* structurally distorted (100)-oriented cubic TaN with a bare surface, surface Ta atom (bonded to 5 N, and to Ge of the adsorbate; 0.6 Å below the adsorbate-free surface's top heavy atom) beside reacted GeCl4 (split into Cl2Ge (on Ta) and 2 × Cl (on Ta)), at a coverage of 0.65/nm²: r²SCAN ΔSCF on r²SCAN+rVV10 geometries (remark: its lab check passed, but had no case like this; the thin slab distorts; the surface is metastable, as it has a lower form; the slab is probably too thin, so it may be 0.4 eV off; its calibration, in a metal, may not carry over; other products may be lower) Ta 4f7/2 core-level binding energy relative to EF (calibrated against one experimental peak) 23.48 eV
* amorphous HfO2 surface with OH at an areal density of 6.7 nm⁻², Ta atom (bonded to 5 F, and to 2 O of the surface) of intact adsorbed TaF5, at a coverage of 0.84/nm²: r²SCAN ΔSCF on r²SCAN+rVV10 geometries (remark: its lab check passed, but had no case like this; one small patch, and a learned potential made the glass; its calibration, in a metal, may not carry over; less sure, as electrons probably drifted into a level that the hole pulls down; less sure for a transition metal in a compound) Ta 4f7/2 BE (vs. E_vac of the adsorbate-free surface, one-point calibration to experiment) 32.68 eV
* bare Ta(110) surface, surface Ta atom (bonded to H and 10 Ta, and to C of the adsorbate; level with the adsorbate-free surface's top heavy atom; one of 2 alike) beside the adsorbed product of the step GaMe3 → GaMe2* + Me*, at a coverage of 0.81/nm²: r²SCAN ΔSCF on r²SCAN+rVV10 geometries (remark: its lab check passed, but had no case like this; the product may have lower forms) Ta 4f7/2 core-level binding energy relative to EF (calibrated against one experimental peak) 21.90 eV, XPS chemical shift of Ta 4f7/2 from the substrate component 0.33 eV, initial-state part of BE(Ta 4f7/2) − BE(substrate Ta 4f7/2) 0.44 eV, Ta 4f7/2 core-level shift from the substrate line (final-state part only) -0.11 eV
* (111)-oriented bixbyite In2O3 with a bare surface, Ta atom (in Cl4Ta; bonded to 4 Cl, and to 2 O of the surface) of reacted TaCl5 (split into Cl4Ta (on In and O) and Cl (on In)), at a coverage of 0.56/nm²: r²SCAN ΔSCF on r²SCAN+rVV10 geometries (remark: its lab check passed, but had no case like this; its calibration, in a metal, may not carry over; other products may be lower; less sure for a transition metal in a compound) Ta 4f7/2 BE (vs. E_vac of the adsorbate-free surface, one-point calibration to experiment) 31.46 eV